First-principles data

formula & symmetry & functional & result \\
\hline
rhombohedral Li₃AgU₃Se₈ & No. 166 & DFT-r2SCAN & band centre from the valence band top (filled shells, Se 4p) -2.76 eV \\
monoclinic K₆GaBi₃ & No. 11 & r2SCAN+rVV10 & band centre from the valence band top (filled shells, Bi 6s) -9.95 eV; electrons per atom (filled shells, Bi 6p) 4.3; band centre from the valence band top (filled shells, Bi 6p) -1.08 eV \\
monoclinic ordered InI₀.₇₅Br₀.₂₅ & No. 13 & r2SCAN+rVV10 & band centre from the valence band top (filled shells, Br 4p) -3.28 eV \\
Ag2SnSe3 & Cmc21 & r2SCAN+rVV10 & band centre from the valence band top (filled shells, Se 4p) -2.99 eV \\
triclinic AuPuI₆ & No. 2 & r2SCAN+rVV10 & band centre from the valence band top (filled shells, I 5p) -2.09 eV \\
LaCuSnS3 & P21/m & DFT-r2SCAN & band centre from the valence band top (filled shells, Sn 5s) -5.59 eV; electrons per atom (filled shells, Sn 5p) 1.6; electrons per atom (filled shells, S 3p) 4.7; band centre from the valence band top (filled shells, S 3p) -3.24 eV \\
orthorhombic GaGeBr & No. 63 & r2SCAN+rVV10 & band centre from the valence band top (filled shells, Ge 4p) -3.41 eV; electrons per atom (filled shells, Br 4p) 5.2; band centre from the valence band top (filled shells, Br 4p) -4.26 eV \\
tetragonal KNiPS₄ & No. 136 & r2SCAN+rVV10 & band centre from the valence band top (filled shells, S 3p) -3.38 eV \\
TlAgFe2Cl8 & R-3 & r2SCAN+U+rVV10 & band centre from the valence band top (filled shells, Fe 3d) -5.85 eV; electrons per atom (filled shells, Cl 3p) 5.5; band centre from the valence band top (filled shells, Cl 3p) -2.33 eV \\
orthorhombic CsBi₃S₅ & No. 62 & r2SCAN+rVV10 & band centre from the valence band top (filled shells, S 3p) -1.97 eV \\
orthorhombic Ba₂LaGaS₅ & No. 36 & r2SCAN+rVV10 & band centre from the valence band top (filled shells, Ga 4s) -7.07 eV; electrons per atom (filled shells, Ga 4p) 1.7; electrons per atom (filled shells, S 3p) 5.0; band centre from the valence band top (filled shells, S 3p) -1.36 eV \\
orthorhombic CaYCuTe₂S & No. 63 & DFT-r2SCAN & band centre from the valence band top (filled shells, Te 5p) -2.51 eV; electrons per atom (filled shells, S 3p) 5.0; band centre from the valence band top (filled shells, S 3p) -3.81 eV \\
trigonal BaCu₂SiSe₄ & No. 154 & DFT-r2SCAN & band centre from the valence band top (filled shells, Se 4p) -3.29 eV \\
trigonal CsPuVCl₆ & No. 149 & r2SCAN+U & band centre from the valence band top (filled shells, V 3d) -0.78 eV; electrons per atom (filled shells, Cl 3p) 5.5; band centre from the valence band top (filled shells, Cl 3p) -3.35 eV \\
tetragonal Cs₂YbMgAs₂ & No. 115 & r2SCAN+rVV10 & band centre from the valence band top (filled shells, As 4s) -10.75 eV; electrons per atom (filled shells, As 4p) 4.4; band centre from the valence band top (filled shells, As 4p) -2.62 eV \\
AgPbInCl6 & P-31c & r2SCAN+rVV10 & band centre from the valence band top (filled shells, In 5s) -7.32 eV; electrons per atom (filled shells, In 5p) 1.4; electrons per atom (filled shells, Cl 3p) 5.5; band centre from the valence band top (filled shells, Cl 3p) -2.70 eV \\
orthorhombic GeAsTe & No. 52 & r2SCAN+rVV10 & band centre from the valence band top (filled shells, As 4p) -2.82 eV; electrons per atom (filled shells, Te 5s) 1.8; band centre from the valence band top (filled shells, Te 5s) -10.57 eV; electrons per atom (filled shells, Te 5p) 4.2; band centre from the valence band top (filled shells, Te 5p) -2.15 eV \\
monoclinic Cs₂NaAsS₄ & No. 12 & r2SCAN+rVV10 & band centre from the valence band top (filled shells, S 3p) -1.43 eV \\
orthorhombic K₃LuAs₂ & No. 72 & r2SCAN+rVV10 & band centre from the valence band top (filled shells, As 4s) -9.18 eV; electrons per atom (filled shells, As 4p) 4.4; band centre from the valence band top (filled shells, As 4p) -1.02 eV \\
LaMnInSe3 & Pnma & r2SCAN+rVV10 & band centre from the valence band top (filled shells, In 5s) -3.12 eV; electrons per atom (filled shells, In 5p) 1.1; electrons per atom (filled shells, Se 4p) 4.7; band centre from the valence band top (filled shells, Se 4p) -2.66 eV \\
rhombohedral Na₂AgSbCl₆ & No. 146 & r2SCAN+rVV10 & band centre from the valence band top (filled shells, Cl 3p) -2.89 eV \\
monoclinic LaAgTe₂ & No. 10 & r2SCAN+rVV10 & band centre from the valence band top (filled shells, Te 5s) -10.53 eV; electrons per atom (filled shells, Te 5p) 4.6; band centre from the valence band top (filled shells, Te 5p) -1.97 eV \\
K3GaSe3 & P21/c & r2SCAN+rVV10 & band centre from the valence band top (filled shells, Se 4p) -1.12 eV \\
Sr3Ge2As4 & P21/c & r2SCAN+rVV10 & band centre from the valence band top (filled shells, As 4p) -1.81 eV \\
BaCu2P2S6 & P-1 & DFT-r2SCAN & band centre from the valence band top (filled shells, S 3p) -3.46 eV \\
monoclinic Rb₂Ga₂Sb₂Se & No. 12 & r2SCAN+rVV10 & band centre from the valence band top (filled shells, Sb 5s) -8.66 eV; electrons per atom (filled shells, Sb 5p) 3.7; band centre from the valence band top (filled shells, Sb 5p) -1.96 eV; electrons per atom (filled shells, Se 4p) 4.9; band centre from the valence band top (filled shells, Se 4p) -2.26 eV \\
rhombohedral RbK₂LaI₆ & No. 146 & r2SCAN+rVV10 & band centre from the valence band top (filled shells, La 4f) -0.42 eV; electrons per atom (filled shells, I 5p) 5.5; band centre from the valence band top (filled shells, I 5p) -0.72 eV \\
orthorhombic GePS & No. 52 & r2SCAN+rVV10 & band centre from the valence band top (filled shells, S 3p) -2.67 eV \\
tetragonal Tl₂OsCl₆ & No. 139 & r2SCAN+rVV10 & band centre from the valence band top (filled shells, Cl 3p) -3.52 eV \\
Tl2Y2PaSe6 & C2/m & r2SCAN+rVV10 & band centre from the valence band top (filled shells, Pa 5f) -1.03 eV; electrons per atom (filled shells, Se 4p) 4.6; band centre from the valence band top (filled shells, Se 4p) -3.15 eV \\
BaGeTe3 & C2/m & r2SCAN+rVV10 & band centre from the valence band top (filled shells, Te 5s) -10.53 eV; electrons per atom (filled shells, Te 5p) 4.6; band centre from the valence band top (filled shells, Te 5p) -1.98 eV \\
monoclinic Tl₂AgBiBr₆ & No. 14 & r2SCAN+rVV10 & band centre from the valence band top (filled shells, Bi 6s) -10.03 eV; electrons per atom (filled shells, Bi 6p) 2.0; electrons per atom (filled shells, Br 4p) 5.4; band centre from the valence band top (filled shells, Br 4p) -2.25 eV \\